Simulation summary

Calculations on Ca₄P₂Te (I4̄2d) with r2SCAN+rVV10 yield an average self-force constant of Ca of 76 N/m, an average self-force constant of P of 86 N/m and an average self-force constant of Te of 95 N/m.

Calculations on BaCuS₂ScSe (Cmcm) with DFT (r2SCAN) yield an average self-force constant of Ba of 67 N/m, an average self-force constant of Cu of 74 N/m, an average self-force constant of Sc of 102 N/m, an average self-force constant of Se of 130 N/m and an average self-force constant of S of 98 N/m.